DFT results

crystal; symmetry; method; result
B8FeRh18Zn10; P4/mbm; r2SCAN; "nearest neighbours (Rh–B) 2.10 Å; nearest neighbours (Zn–Zn) 2.53 Å; nearest neighbours (Fe–Rh) 2.56 Å; nearest neighbours (Rh–Zn) 2.57 Å; nearest neighbours (Zn–B) 2.57 Å"
Co4GaSe8; F-43m; r2SCAN; "nearest neighbours (Co–Se) 2.34 Å; nearest neighbours (Ga–Se) 2.42 Å"
AsHf3Mo3P2; P-62m; r2SCAN; "nearest neighbours (Mo–As) 2.50 Å; nearest neighbours (Mo–P) 2.61 Å; nearest neighbours (Hf–P) 2.73 Å"
CeInNi; P-62m; r2SCAN; "nearest neighbours (Ni–In) 2.69 Å; nearest neighbours (Ce–Ni) 2.98 Å"
C14H10N4O6S; P-1; r²SCAN+rVV10; "nearest neighbours (C–H) 1.08 Å; nearest neighbours (O–N) 1.23 Å; nearest neighbours (C–N) 1.34 Å; nearest neighbours (C–C) 1.36 Å; nearest neighbours (C–S) 1.72 Å"
AgO3Ru; Pmmm; r2SCAN; "nearest neighbours (Ru–O) 1.83 Å; nearest neighbours (Ag–O) 2.28 Å"
Al2I8InRb; P-3; r²SCAN+rVV10; "nearest neighbours (Al–I) 2.54 Å; nearest neighbours (In–I) 3.41 Å; nearest neighbours (Rb–I) 4.24 Å"
Ga2Hf6Ru; P-62m; r2SCAN; "nearest neighbours (Hf–Ru) 2.63 Å; nearest neighbours (Hf–Ga) 2.91 Å"